* KHg2PdF8 (space group P-1): r²SCAN electron effective mass m_e* at 21° to [111] 14 m0, electron effective mass m_e* at 9° to [1−10] 37 m0
* RbCuGa2Cl8 (space group P-3): r2SCAN+rVV10 m_e* in the ab plane 0.49 m0, electron effective mass along the c axis 0.52 m0
* orthorhombic LiInS2: r²SCAN electron effective mass along the c axis 0.32 m0, electron effective mass along the b axis 0.35 m0, conduction-band effective mass along a 0.41 m0
* Y2Cu2O5 (space group Pna2_1): r²SCAN electron effective mass along the b axis 5.3 m0, conduction-band effective mass along a 9.0 m0
* HgI3 (space group C2): r2SCAN+rVV10 effective electron mass at 4° to the a* axis 0.25 m0, electron effective mass along the b axis 1.3 m0, electron effective mass along a direction 4° from [001] 1.3 m0
* Sr4MnN4 (space group P-1): r²SCAN effective electron mass at 20° to the a* axis 0.87 m0, m_e* at 19° from b 2.2 m0, electron effective mass along a direction 5° from the reciprocal axis c* 4.5 m0
* KNa3FeH6 (space group R-3m): r²SCAN m_e* in the ab plane 0.45 m0, electron effective mass along the c axis 0.57 m0
* KCrSe2 (space group R3m): r²SCAN m_e* in the ab plane 0.44 m0, electron effective mass along the c axis 0.86 m0
* RbHgSbSe3 (space group P2_1/c): r2SCAN+rVV10 electron effective mass along a direction 2° from [001] 0.23 m0, electron effective mass along the b axis 0.28 m0, effective electron mass at 2° to the a* axis 0.79 m0
* MgTlSb (space group Pnma): r2SCAN+rVV10 electron effective mass along the c axis 0.12 m0, electron effective mass along the b axis 0.23 m0, conduction-band effective mass along a 0.31 m0
* Sr3MgOs2O9 (space group P-3m1): r²SCAN m_e* in the ab plane 2.1 m0, electron effective mass along the c axis 2.7 m0
* NiUO4 (space group Imma): r2SCAN+U electron effective mass along the b axis 6.0 m0, electron effective mass along the c axis 8.7 m0, conduction-band effective mass along a 31 m0